crystal, case, theory, remark, result
the hcp Ru(0001) / Nb-terminated A15 Nb3Al(001) junction, "listed from the bottom up, matched at 17:4 surface cells, strained by up to 1.6%, each crystal's close-packed rows turned from the last one's by 7°", PBEsol + Landauer transport, the same calculation in r2SCAN missed its lab check on sharp joins of pure metals; an idealized interface; may not be converged, ASR (area-specific resistance) 1.58 fΩ m²; mean electron reflectance for upward incidence from the lower Ru 76.5 %; mean R for electrons entering the interface from the upper Nb3Al 48.8 %; area-normalized Landauer conductance 0.3953 ×10¹⁵ S/m²
CsCl-type RhAl(110) / C11b WSi2(110) junction, "listed from the bottom up, matched at 11:8 surface cells, strained by up to 2.1%, each crystal's close-packed rows turned from the last one's by 13°", PBEsol+SOC + Landauer transport, "the same calculation in r2SCAN missed its lab check on sharp joins of pure metals; an idealized interface; sensitive to the cell, as the crystal has few channels", ASR (area-specific resistance) 15.0 fΩ m²; ⟨R⟩ for electrons incident from the bottom RhAl 88.3 %; mean R for electrons entering the interface from the upper WSi2 60.9 %; area-normalized Landauer conductance 0.04982 ×10¹⁵ S/m²
Σ7 (111) twist grain boundary in fcc Ir, -, PBEsol + Landauer transport, the same calculation in r2SCAN missed its lab check, ASR (area-specific resistance) 0.479 fΩ m²; electron reflection coefficient R (mean) 47.9 %; area-normalized Landauer conductance 0.9988 ×10¹⁵ S/m²
(20-21)[1-210] symmetric tilt grain boundary in AlB2-type TiB2, -, LAK + Landauer transport, the same calculation in r2SCAN missed its lab check on pure metals' clean boundaries, ASR (area-specific resistance) 5.26 fΩ m²; electron reflection coefficient R (mean) 65.1 %; area-normalized Landauer conductance 0.1237 ×10¹⁵ S/m²
30-degree asymmetric grain boundary joining (-1 -5 7) and (1 -7 5) planes in TiSi2 with the C54 structure, with a the shortest axis and c the longest, r2SCAN + Landauer transport, this method missed its lab check on pure metals' clean boundaries, "ASR (area-specific resistance) 2.03 fΩ m²; electron reflection coefficient R (mean), (-1 -5 7) side incidence 55.3 %; electron reflection coefficient R (mean), (1 -7 5) side incidence 55.5 %; area-normalized Landauer conductance 0.2721 ×10¹⁵ S/m²"
C54 TiSi2(001) / 4 atomic planes of bcc Ta(110) / C54 TiSi2(001) junction, "listed from the bottom up, matched at 4:10:4 surface cells, strained by up to 1.2%, each crystal's close-packed rows turned from the last one's by 4° then 4°, with a the shortest axis and c the longest", PBEsol + Landauer transport, the same calculation in r2SCAN missed its lab check on sharp joins of pure metals; an idealized interface, ASR (area-specific resistance) 2.72 fΩ m²; electron reflection coefficient R (mean) 59.3 %; area-normalized Landauer conductance 0.2182 ×10¹⁵ S/m²
Σ11 (554)/(-1-18)[1-10] asymmetric tilt grain boundary in bcc Mo, -, PBEsol + Landauer transport, the same calculation in r2SCAN missed its lab check, "ASR (area-specific resistance) 1.04 fΩ m²; electron reflection coefficient R (mean), (554) side incidence 56.3 %; electron reflection coefficient R (mean), (-1-18) side incidence 57.1 %; area-normalized Landauer conductance 0.5471 ×10¹⁵ S/m²"
hcp Ru(0001) / about 10 Å of melt-quenched Ti2ON / hcp Ru(0001) junction, "the lowest in energy of 3 small samples, listed from the bottom up, close-packed rows parallel", r2SCAN + Landauer transport, this method missed its lab check on sharp joins of pure metals; a learned potential made the glass; the film is partly ordered, ASR (area-specific resistance) 6.24 fΩ m²; electron reflection coefficient R (mean) 91.3 %; area-normalized Landauer conductance 0.1465 ×10¹⁵ S/m²
the Si-terminated fluorite CoSi2(111) / 3.3 C atoms per nm² / Si-terminated fluorite CoSi2(111) junction, "listed from the bottom up, close-packed rows parallel, the two leads aligned", PBEsol + Landauer transport, the same calculation in r2SCAN missed its lab check on sharp joins of pure metals; an idealized interface; a lower structure may exist, ASR (area-specific resistance) 1.16 fΩ m²; electron reflection coefficient R (mean) 49.3 %; area-normalized Landauer conductance 0.4238 ×10¹⁵ S/m²
Σ25 (710)[001] symmetric tilt grain boundary in bcc W, -, PBEsol + Landauer transport, the same calculation in r2SCAN missed its lab check, ASR (area-specific resistance) 0.637 fΩ m²; electron reflection coefficient R (mean) 38.0 %; area-normalized Landauer conductance 0.5972 ×10¹⁵ S/m²
"Mo/TaN/Mo via interface, bcc Mo(110) on both sides, with 7 atomic planes of Ta-terminated rock-salt TaN(111)", "listed from the bottom up, matched at 6:5:6 surface cells, strained by up to 0.9%, each crystal's close-packed rows turned from the last one's by 19° then 19°", r2SCAN + Landauer transport, this method missed its lab check on sharp joins of pure metals; an idealized interface, ASR (area-specific resistance) 2.04 fΩ m²; electron reflection coefficient R (mean) 70.5 %; area-normalized Landauer conductance 0.3464 ×10¹⁵ S/m²
Σ83 (119)[1-10] symmetric tilt grain boundary in fcc Ag, -, PBEsol + Landauer transport, the same calculation in r2SCAN missed its lab check; may include another fault beside the boundary; a lower structure may exist, ASR (area-specific resistance) 0.104 fΩ m²; electron reflection coefficient R (mean) 8.23 %; area-normalized Landauer conductance 0.7893 ×10¹⁵ S/m²